1. clean (110) facet of W, reaction HfI4 → HfI3* + I* at a full inhibitor layer of butanethiol (bound by BuSH → C4H9S* + ½ H2; 6.1 per nm²), in-plane cell area 1.48 nm², pressure of the gas 10 Pa: transition-state theory on rev-vdW-DF2//r²SCAN+rVV10 (remark: not checked against measurements; from a constrained structure, not a true saddle; the final products' energy is unknown; the inhibitors move aside, over an unknown barrier; with estimated vibrations) log10 of the net rate per site in s⁻¹ at 150 °C, ignoring competing reactions -51.1, log10 of the net rate per site in s⁻¹ at 250 °C, ignoring competing reactions -41.7, log10 of the net rate per site in s⁻¹ at 350 °C, ignoring competing reactions -35.3
2. TiN(111), with a full layer of O in the places of the next N, and H on one O in three, carrying the product of O-H* + Ru(dmbd)(CO)3 → O-Ru(CO)3(dmbd·H)*, reaction Ru(CO)3(dmbd·H)* + H2 → Ru(CO)2(dmbd·H)(H2)* + CO, in-plane cell area 0.93 nm², pressure of the gas 10 Pa: transition-state theory on rev-vdW-DF2//r²SCAN+rVV10 (remark: not checked against measurements; a structure isn't fully relaxed; includes a rearrangement of the surface) log10 of the net rate per site in s⁻¹ at 150 °C, ignoring competing reactions -3.2, log10 of the net rate per site in s⁻¹ at 250 °C, ignoring competing reactions -1.9, log10 of the net rate per site in s⁻¹ at 350 °C, ignoring competing reactions -1.0, log10 of the net rate per site in s⁻¹ at 450 °C, ignoring competing reactions -0.4
3. clean (111) facet of Cu, reaction Ru(EtCp)2 → C14H17Ru* + H* (by C-H scission; Ru(EtCp)2 = bis(ethylcyclopentadienyl)ruthenium) at a full inhibitor layer of butanoic acid (bound by nPrCOOH → C4H7O2* + ½ H2; 6.1 per nm²), in-plane cell area 1.48 nm², pressure of the gas 10 Pa: transition-state theory on rev-vdW-DF2//r²SCAN+rVV10 (remark: not checked against measurements; a surface atom is drawn up, over an unknown barrier; from a constrained structure, not a true saddle; the final products' energy is unknown; with estimated vibrations) log10 of the net rate per site in s⁻¹ at 150 °C, ignoring competing reactions -42.8, log10 of the net rate per site in s⁻¹ at 250 °C, ignoring competing reactions -34.7, log10 of the net rate per site in s⁻¹ at 350 °C, ignoring competing reactions -29.2
4. amorphous HfO2 with 6.7 OH per nm², reaction O-H* + ZrCp(NMe2)3 → O-Zr(C5H5)(NMe2)2* + HNMe2 (ZrCp(NMe2)3 = (cyclopentadienyl)tris(dimethylamido)zirconium) at a full inhibitor layer of (dimethylamino)trimethylsilane (bound by SiMe3(NMe2) + H* → SiC3H9* + C2H7N; 2.5 per nm²), 1.19 nm² cell, gas at 10 Pa: transition-state theory on ωB97M-V//r²SCAN+rVV10 (remark: not checked against measurements; a surface atom is drawn up, over an unknown barrier; an unconfirmed saddle; one patch of a glass that a learned potential made; other bonds change too; with estimated vibrations) log10 of the net rate per site in s⁻¹ at 150 °C, ignoring competing reactions -20.2, log10 of the net rate per site in s⁻¹ at 250 °C, ignoring competing reactions -17.4, log10 of the net rate per site in s⁻¹ at 350 °C, ignoring competing reactions -15.4
5. amorphous SiO2 with 4.1 OH per nm², reaction Mo(MeCp)(CO)2(NO) → Mo(MeCp)(CO)(NO)* + CO (Mo(MeCp)(CO)2(NO) = dicarbonyl(methylcyclopentadienyl)(nitrosyl)molybdenum) at a full inhibitor layer of acetic acid (bound by AcOH + OH* → C2H3O2* + H2O; 3.4 per nm²), 1.45 nm² cell, gas at 10 Pa: transition-state theory on ωB97M-V//r²SCAN+rVV10 (remark: not checked against measurements; an unconfirmed saddle; one patch of a glass that a learned potential made; the separated products may be too high; the slab has a lower form; with estimated vibrations) log10 of the net rate per site in s⁻¹ at 150 °C, ignoring competing reactions -13.5, log10 of the net rate per site in s⁻¹ at 250 °C, ignoring competing reactions -11.3, log10 of the net rate per site in s⁻¹ at 350 °C, ignoring competing reactions -9.8
6. clean (0001) facet of Ru, reaction [C4H9S]* + Si(OH)(OtBu)3 → OH* + [C4H9S]Si(OtBu)3 (Si(OH)(OtBu)3 = tris(tert-butoxy)(hydroxy)silane) at a full inhibitor layer of butanethiol (bound by BuSH → C4H9S* + ½ H2; 5.7 per nm²), less one molecule per cell,, in-plane cell area 1.57 nm², pressure of the gas 10 Pa: transition-state theory on rev-vdW-DF2//r²SCAN+rVV10 (remark: not checked against measurements; a surface atom is drawn up, over an unknown barrier; an inhibitor lifts off the surface, over an unknown barrier; from a constrained structure, not a true saddle; the final products' energy is unknown; with estimated vibrations) log10 of the net rate per site in s⁻¹ at 150 °C, ignoring competing reactions -82.9, log10 of the net rate per site in s⁻¹ at 250 °C, ignoring competing reactions -67.5, log10 of the net rate per site in s⁻¹ at 350 °C, ignoring competing reactions -57.0